DFT results

crystal; space group; system; theory; remark; result
SnNbS2Se2; No. 164; Al-on-Sn substitution, 1 in 4; r²SCAN+D3(BJ); -; "a-axis lattice constant 3.555 Å; cell length c 11.79 Å; average bond length at the dopant site (6 nearest neighbors) 2.436 Å; relative change in mean atomic volume -3.962 %"
InAg2; No. 189; Cd-on-In substitution (site 1 of 2), 11.1% Cd; HSE06; doubtful: the k-mesh, or the interpolation on it, may be too coarse; density of states within about 0.4 eV of the Fermi energy 0.223 states/eV per atom
Mn2CaNAs; No. 63; -; r2SCAN; -; largest local spin magnetic moment μ_spin 3.309 μ_B
FeGe2; -; thin film exposing the (100) face, about 9 Å thick, with Pb for the outermost Ge; r2SCAN; doubtful; work function 3.85 eV
KAcCl4; P4/mmm; Li substituting for K, 1 in 4; r2SCAN; -; substitution energy 1.08 eV
Zn2PdZr3; No. 123; (101) surface plane, 12.5 Å film; HSE06; doubtful: it includes the strain energy of another functional's geometry; specific surface energy 1.75 J m⁻²
AlGa3In4Se8; No. 111; neutral antisite Al on the In sublattice, 32-atom cell, from the pure elements; LDA; doubtful: it includes the strain energy of another functional's geometry; formation enthalpy 0.54 eV
Ni4HfP2; No. 136; (001) surface plane, 3.5 Å film; PBEsol; -; work function 4.69 eV
SnRuVTi; No. 216; (110) surface plane, 6.7 Å film; HSE12s; -; computed bandgap 0.00 eV
ReRb2Br6; No. 225; (111) surface plane, 12.1 Å film; LDA; not the ground state; ionization potential (IP) 5.39 eV
SrH4O2I2; No. 12; neutral H vacancy, 27-atom cell; HSE06; -; "computed largest energy gap near the Fermi level 2.556 eV; computed energy gap between occupied and unoccupied states 2.303 eV; total magnetization of the cell 1 μ_B; largest local spin magnetic moment μ_spin 0.292 μ_B"
RbNbCl6; R-3m; Se substituting for Cl, 1 in 24; HSE06; doubtful: it includes the strain energy of another functional's geometry; substitution energy 2.41 eV
AlZnPdRh; No. 99; (110) surface plane, 4.3 Å film; BLYP; doubtful: it includes the strain energy of another functional's geometry; specific surface energy 1.10 J m⁻²
rhombohedral Al4C3; R-3m; Cr substituting for Al (4-fold site), 1 in 36; AM05; -; "total magnetization of the cell 2.994 μ_B; largest local spin magnetic moment μ_spin 2.286 μ_B"
YInAlN3; P21; neutral Al-on-Y antisite, 36-atom cell, from the pure elements; LDA; doubtful: it includes the strain energy of another functional's geometry; formation enthalpy 1.51 eV
TiTa3C4; No. 139; -; PBEsol; -; density of states within about 0.2 eV of the Fermi energy 0.308 states/eV per atom
Pt3Mg4; No. 166; (0001) surface plane, 7.1 Å film; HSE06; -; computed bandgap 0.00 eV
PdCo2NiGe2; P3m1; Fe substituting for Ni, 1 in 6; MACE-MPA-0 (machine-learned potential); -; substitution energy 0.38 eV
YGe2TaO8; No. 119; -; PBEsol; -; V/N 11.8 Å³/atom
SnAgAu4; No. 12; -; PBEsol; -; lowest zone-centre optic mode frequency (negative when imaginary) 43.91 cm^-1
ordered Ge0.9Si0.1; No. 82; neutral antisite Ge on the Si sublattice, 40-atom cell, Si-rich; r²SCAN+D3(BJ)-ATM; -; formation enthalpy -0.03 eV
Zn8LaMg4; No. 12; neutral Zn vacancy (site 2 of 4), 26-atom cell; r²SCAN+SOC; -; density of states within about 0.4 eV of the Fermi energy 0.322 states/eV per atom
Ni3Co3Fe; No. 160; -; MACE-MPA-0 (machine-learned potential); -; E_f 0.02 eV atom⁻¹
SnTiHfS6; No. 8; -; rev-vdW-DF2; -; computed bandgap 0.46 eV
corundum-type Ti2O3; -; Au-on-Ti substitution, 3.57% Au; BEEF-vdW; doubtful: the average over energy may be far from the value at the Fermi level itself, and can even change the other way; density of states within about 0.4 eV of the Fermi energy 0.512 states/eV per atom
Sn3Y2La3; No. 193; neutral native Y interstitial, 32-atom cell; rMS-RPBEl; -; density of states within about 0.4 eV of the Fermi energy 0.916 states/eV per atom
Zn2Pt9Nb; No. 123; Li-on-Zn substitution, 1 in 4; PBEsol; -; density of states within about 0.4 eV of the Fermi energy 0.634 states/eV per atom
Co7Si; No. 225; Al-on-Si substitution, 1 in 4; HSE06; -; "density of states within about 0.4 eV of the Fermi energy 0.270 states/eV per atom; spin polarization near EF -9.02 %; total magnetization of the cell 44.79 μ_B; largest local spin magnetic moment μ_spin 1.724 μ_B"
L12 Co3Ti; -; -; LDA; -; "density of states within about 0.4 eV of the Fermi energy 1.509 states/eV per atom; spin polarization near EF -11.28 %; largest local spin magnetic moment μ_spin 0.248 μ_B"
Y2O3; -; thin film exposing the (001) face, about 13 Å thick, with Gd for the outermost Y; r2SCAN; -; ionization potential (IP) 3.92 eV
GaCoGe; -; thin film exposing the (110) face, about 10 Å thick (on the ordered crystal's own axes), with Mn for the outermost Co; r2SCAN; -; magnetization M 0.46 μB per atom
Pd5MnAs; No. 123; neutral Pd vacancy (11-fold site), 28-atom cell; HSE06; -; "density of states within about 0.4 eV of the Fermi energy 0.248 states/eV per atom; spin polarization near EF 17.10 %; total magnetization of the cell 18.99 μ_B; largest local spin magnetic moment μ_spin 4.536 μ_B"